Simulation summary

Q: What does HSE give for CuScPN3 in Cc?
A: The theoretical E_g is 2.43 eV.

Task: estimate the r2SCAN+rVV10 result for BaSrTeF2 in P4/nmm.
Answer: cell volume per atom 24.4 Å³ per atom

Task: estimate the r²SCAN result for Th5OsAs4 in P4/nmm.
Answer: min. plasma freq. over all directions 0.85 eV, ω_p (maximum over directions) 3.92 eV, rms electron velocity at the Fermi level 4.36 10⁵ m/s, ρλ product 24.5 10⁻¹⁶ Ω m², (ρλ)_min (best transport axis) 17.1 10⁻¹⁶ Ω m² and product of bulk resistivity and mean free path along the least favourable axis 180.0 10⁻¹⁶ Ω m²

Q: What does r2SCAN+rVV10 give for anti-Ruddlesden–Popper Ba4As2O?
A: The G is 25 GPa and the Young's modulus is 62 GPa.

Task: estimate the r2SCAN+rVV10 result for Ca3Al2Ir2O12 in P1.
Answer: mass density 6.00 g/cm^3, energy relative to the most stable decomposition products 44 meV atom⁻¹ and atomization energy per atom 5.62 eV/atom

Q: What does r²SCAN give for La2Cu2Br in P-6m2 (NSP calculation)?
A: The heat of formation is -0.79 eV/atom.

Task: estimate the r2SCAN+D4 result for PBr3Cl14 in R3.
Answer: total magnetic moment per atom 0.00 μ_B/atom

Task: estimate the r²SCAN result for MoMnP2 in P6_3/mmc (NSP calculation).
Answer: compression modulus 218 GPa

Task: estimate the r2SCAN+U result for LuFe2HfO6 in P21/m.
Answer: cell volume per atom 10.6 Å³ per atom

Task: estimate the r²SCAN result for FeThN2 in P4/mmm.
Answer: mass density 10.17 g/cm^3, energy relative to the most stable decomposition products 1 meV atom⁻¹, atomization energy per atom 6.20 eV/atom and total density of states (TDOS) at E_F 0.39 per eV per atom

Q: What does r2SCANh give for MnF4 in I4_1md?
A: The theoretical lowest direct bandgap is 3.50 eV and the mass density is 3.85 g/cm^3.

Q: What does r2SCAN+U+rVV10 give for SrMnI4 in I4_1/a?
A: The current spin polarization along the optimal direction is 0.0 %, the maximum altermagnetic spin splitting is 0.00 eV and the mean altermagnetic band splitting is 0.000 eV.

Task: estimate the r²SCAN result for UIr2BeSi in P4/nmm.
Answer: mass density 13.85 g/cm^3, energy relative to the most stable decomposition products 48 meV atom⁻¹, atomization energy per atom 6.41 eV/atom and total density of states (TDOS) at E_F 0.89 per eV per atom

Q: What does r²SCAN give for SrMgNiH4 in P2_13?
A: The total magnetic moment per atom is 0.00 μ_B/atom.

Q: What does r2SCAN+U give for Ca2Fe3O8 in P-1?
A: The highest magnetic moment on any atom is 3.32 μ_B, the μ_0M_s is 0.00 T and the E(lowest non-FM order) − E(FM) is -100 meV per magnetic atom.

Task: estimate the r²SCAN result for Ta3B4C in P63/mmc.
Answer: total magnetic moment per atom 0.00 μ_B/atom

Task: estimate the HSEsol result for AgHg2InTe4 in I-42m.
Answer: theoretical lowest direct bandgap 0.44 eV, mass density 7.05 g/cm^3 and energy relative to the most stable decomposition products 0 meV atom⁻¹

Task: estimate the r2SCAN+U result for Cs3Fe2Cl9 in P-3m1.
Answer: mass density 3.43 g/cm^3

Task: estimate the GGA-PBE result for AgI2 in R-3m.
Answer: mass density 4.56 g/cm^3, energy relative to the most stable decomposition products 59 meV atom⁻¹ and atomization energy per atom 1.84 eV/atom

Q: What does r²SCAN give for Li2ZnTiO4 in Pmn2_1?
A: The cell volume per atom is 11.0 Å³ per atom.

Q: What does r2SCAN+rVV10 give for HgIBr in P2_1?
A: The heat of formation is -0.43 eV/atom.

Task: estimate the r²SCAN result for Cs2CeInCl6 in Fm-3m.
Answer: total magnetic moment per atom 0.10 μ_B/atom

Task: estimate the r²SCAN result for β-YbBO3.
Answer: mass density 6.75 g/cm^3, energy relative to the most stable decomposition products 35 meV atom⁻¹ and atomization energy per atom 6.46 eV/atom

Q: What does r2SCAN+rVV10 give for RbKO in R-3m?
A: The exfoliation energy is 8.8 meV Å⁻².